| compound | space group | theory | remark | ΔH_f [eV atom⁻¹] |
|---|---|---|---|---|
| Ru2LaMgGe2 | P4mm | hybrid DFT (HSE06) | - | -0.7 |
| Zr4AsP3Te2Se2 | P1 | MACE-MPA-0 (machine-learned potential) | - | -1.0 |
| ordered GaAs0.4Sb0.6 | R3m | WC | - | -0.2 |
| InTa3 | Cmmm | RPA@r²SCAN | - | 0.1 |
| AlAgV4C2 | P-6m2 | hybrid DFT (HSE06) | doubtful: it includes the strain energy of another functional's geometry | -0.5 |
| AuTiCl6 | P-1 | DFT (LDA) | doubtful: it includes the strain energy of another functional's geometry | -1.2 |
| RhKO2 | P6_3/mmc | DFT-PBEsol | - | -1.1 |
| RhW4 | I4/m | SevenNet-l3i5 (machine-learned potential) | - | 0.1 |